| formula | symmetry | system | method | remark | result |
|---|---|---|---|---|---|
| S2Sn3Te4 | - | atomically thin sheet | DFT (PBEsol) | - | average DOS within approximately ±0.4 eV of the Fermi level 0.399 states/eV per atom |
| InN2Y | P4/mmm, tetragonal | neutral missing N atom (next to 4 In and 2 Y), 32-atom cell | DFT (PBEsol) | doubtful | average DOS within approximately ±0.4 eV of the Fermi level 0.121 states/eV per atom |
| cubic Laves phase Mo2Zr | - | Mn incorporated on the Mo sublattice, 1 in 16 | AM05 | - | average DOS within approximately ±0.4 eV of the Fermi level 0.663 states/eV per atom |
| MoW5 | Cmmm, orthorhombic | - | DFT (PBE) | - | average DOS within approximately ±0.4 eV of the Fermi level 0.504 states/eV per atom |
| ZrMoN2 | P-6 | Pb substituting for Zr (3-fold site), 11.1% Pb | MS2 | - | average DOS within approximately ±0.4 eV of the Fermi level 0.259 states/eV per atom |
| Cu3Au-type Pt3V | - | W incorporated on the vanadium sublattice, 1 in 8 | DFT (PBE) | - | average DOS within approximately ±0.4 eV of the Fermi level 1.024 states/eV per atom; DOS spin polarization near EF 67.73 %; total magnetization of the cell 10.78 μB; highest spin moment of any atom 1.597 μB |
| Ta2Si (ditantalum silicide) | Fm-3m, cubic | neutral missing Ta atom, 24-atom cell | DFT (PBE) | - | average DOS within approximately ±0.4 eV of the Fermi level 0.643 states/eV per atom |
| MoRu | P-6m2 | neutral Ru-on-Mo antisite, 36-atom cell | DFT (PBE) | - | average DOS within approximately ±0.4 eV of the Fermi level 0.943 states/eV per atom |
| Al2C2Ti3V | P3m1, trigonal | Mn incorporated on the Ti sublattice (site 3 of 3), 1 in 12 | r2SCAN+rVV10 | - | average DOS within approximately ±0.4 eV of the Fermi level 0.414 states/eV per atom; DOS spin polarization near EF -0.65 %; total magnetization of the cell 3.083 μB; highest spin moment of any atom 2.854 μB |
| NiPdSi2 | Pmn2_1, orthorhombic | - | AM05 | - | average DOS within approximately ±0.4 eV of the Fermi level 0.300 states/eV per atom |
| Co2Fe2MnNiPdPt | R3m, rhombohedral | - | DFT (PBEsol) | - | average DOS within approximately ±0.4 eV of the Fermi level 1.176 states/eV per atom; DOS spin polarization near EF -51.13 %; highest spin moment of any atom 3.417 μB |
| TaWS4 | P-6m2 | As substituting for S (next to 3 Ta), 1 in 16 | r2SCAN meta-GGA | - | average DOS within approximately ±0.4 eV of the Fermi level 0.340 states/eV per atom |